Computed values

formula & symmetry & system & functional & remark & result \\
\hline
ScIn5N6 & P31m & C substituting for N (site 2 of 3), 1 in 18 & N12 & - & total spin magnetic moment of the cell 1 μB; maximum local spin moment 0.362 μB \\
TaRhNi4 & F-43m & neutral Ta-on-Ni antisite, 24-atom cell, from the pure elements & DFT (LDA) & doubtful: it includes the strain energy of another functional's geometry & ΔE$_{f}$ -0.28 eV \\
Pb3CdSeTe3 & Cm & (010) surface, 8.8 Å film & DFT-HSE06 & - & theoretical band gap 1.49 eV \\
Sc3AlN4 & Pmmn & Ti substituting for Sc (site 1 of 3), 16.7% Ti & DFT-r2SCAN & - & cell length a 3.067 Å; cell length b 4.418 Å; c-axis lattice parameter 12.33 Å; mean distance between the dopant and its 6 nearest neighbours 2.154 Å; per-atom volume change ΔV/V$_{0}$ -2.636 % \\
SiSbTe3 & R-3 & - & rev-vdW-DF2 & - & strong optical absorption onset E$_{onset}$ at 10 μm⁻¹ 1.201 eV; R at 589 nm 53.71 %; 589 nm refractive index 4.932; optical extinction coefficient at a wavelength of 589 nm 2.726; 193 nm refractive index 1.093; optical extinction coefficient at a wavelength of 193 nm 1.979 \\
TaAu2Cu & - & (110) film, about 8 Å thick, with Li for the outermost Au & DFT-HSE06 & - & density of electronic states g(E) within roughly 0.2 eV on either side of the Fermi level 0.485 states/eV per atom \\
Li$_{6}$NCl$_{3}$(11-20) slab & P-3m1 & thickness t = 7.2 Å & DFT-HSE06 & - & ionization potential 4.13 eV \\
CsLiCdO2 & C2/m & neutral H interstitial, 30-atom cell, from the pure elements & DFT-HSE06 & doubtful: it includes the strain energy of another functional's geometry & ΔE$_{f}$ 1.02 eV \\
CaZrCu$_{2}$ & P4/mmm & neutral antisite Ca on the Zr sublattice (CaZr), 32-atom cell, chemical potentials of the pure elements & PET-MAD-S 1.6 (machine-learned potential) & - & ΔE$_{f}$ 0.45 eV \\
L12 Fe$_{3}$Ga & - & Hg atom occupying a Ga lattice site (HgGa), on 1 of 8 sublattice sites & r²SCAN+rVV10 & - & density of electronic states g(E) within roughly 0.4 eV on either side of the Fermi level 0.499 states/eV per atom; electron spin polarization in an energy window around E$_{F}$ -48.92 %; total spin magnetic moment of the cell 59.06 μB; maximum local spin moment 2.655 μB \\
Ni$_{3}$Sn$_{4}$(10-11) slab & R-3m & thickness t = 10.5 Å & BEEF-vdW & doubtful: it includes the strain energy of another functional's geometry & surface formation energy 0.87 J/m2 \\
half-Heusler HfRuSb & - & neutral Hf-site vacancy (VHf), 24-atom cell, chemical potentials of the pure elements & DFT-HSE06 & doubtful: it includes the strain energy of another functional's geometry & ΔE$_{f}$ 2.93 eV \\